Calculated properties

| formula | space group | system | theory | result |
|---|---|---|---|---|
| ZrPtSi | Pnma | Pd substituting for Pt, 1 in 8 | DFT-LDA | calculated electronic gap between occupied and empty levels 0.000 eV |
| TeSe | C2 | I substituting for Te (site 2 of 2), 1 in 18 | DFT (PBEsol) | calculated electronic gap between occupied and empty levels 0.000 eV |
| Mo2S2SeTe | P3m1 | I incorporated on the Te sublattice, 25% I | DFT (r2SCAN) | calculated electronic gap between occupied and empty levels 0.000 eV |
| Sb4Se3Te3 | C2/m | Ge incorporated on the Sb sublattice (site 2 of 2), 25% Ge | DFT (PBEsol) | calculated electronic gap between occupied and empty levels 0.000 eV |
| cubic boron monoarsenide | - | neutral As self-interstitial, 54-atom cell | DFT-LDA | calculated electronic gap between occupied and empty levels 0.000 eV |
| In2Ga3AlSb6 | P1 | neutral vacancy on the In sublattice (site 2 of 2), 24-atom cell | DFT (PBE) | calculated electronic gap between occupied and empty levels 0.000 eV |
| W2Se3Te | P-3m1 | Cl incorporated on the Se sublattice (site 1 of 3), 1 in 18 | PBE+D3(BJ) | calculated electronic gap between occupied and empty levels 0.000 eV |
| GaAl2Sb2As | P3m1 | neutral Ga interstitial, 24-atom cell | DFT-LDA | calculated electronic gap between occupied and empty levels 0.000 eV |
| LuScB2O6 | R-3 | Ti incorporated on the Lu sublattice, 1 in 4 | hybrid DFT (HSE06) | calculated electronic gap between occupied and empty levels 3.094 eV; net spin magnetic moment per cell 1 μB; maximum atom-resolved spin moment 0.913 μB |
| In4AsN3 | P-43m | neutral interstitial F, 32-atom cell | revPBE | calculated electronic gap between occupied and empty levels 0.000 eV |
| antiperovskite Sr3PbO | Pm-3m | - | PBE+D3(BJ) | calculated electronic gap between occupied and empty levels 0.000 eV |
| In3AsSb2 | Cm | neutral vacancy on the As sublattice, under +2.25% of biaxial strain in the (001) plane, 30-atom cell | DFT (PBEsol) | calculated electronic gap between occupied and empty levels 0.000 eV |